Computed values

CrB-type zirconium monosilicide, under biaxial strain of +1% in the (010) plane by HISS => theoretical energy band gap 0.0 eV [lab value: unstrained ZrSi (phase not stated): band gap 0 eV (metallic, no gap)]
ordered Ba0.5Ca0.5ZnGa (space group P-3m1, No. 164) by HSE06 => theoretical energy band gap 0.0 eV